First-principles data

Compound  System  Method  Shortest Al-Al distance within the cluster [Å]  Shortest distance to a surface S atom [Å]  Net Hirshfeld spin moment on the cluster [μB]  Adhesion energy against the free cluster frozen in this shape (positive if bound) [eV]
a 6-atom Al cluster on monolayer 1T-HfS2  lowest flat-lying form  r2SCAN+rVV10  2.59  2.38  0.7  4.46